DFT results

formula & space group & method & result \\
\hline
CsRb3Tl2In2Te4 & Pm & PBE0-1/3 & theoretical band gap 2.57 eV \\
ZrTiSb2 & R-3m & DFT-PBEsol & elastic constant C13 85.75 GPa; elastic constant C33 125.3 GPa; elastic constant C44 79.65 GPa; Drude plasma energy (mean over directions) 3.948 eV; Drude plasma energy (in the basal plane) 3.853 eV; Drude plasma energy (along c) 4.130 eV \\